InRh3Sc2 [No. 164]; r2SCAN; TCR at 300 K: 0.37 % per K; specific electrical resistance at 77 K: 2.6 micro-ohm cm; 300 K resistivity of a 8 nm line along the most conductive of the three axes: 77 micro-ohm cm; current-weighted carrier mean free path ℓ (300 K): 29 nm; τ_Drude (300 K): 59 fs; κe (Wiedemann–Franz, 300 K): 42 W/(m·K)